When Ag$_6$Al$_2$Ba [C2/m, #12] is calculated with r²SCAN, the volume per atom is 21.6 A^3/atom.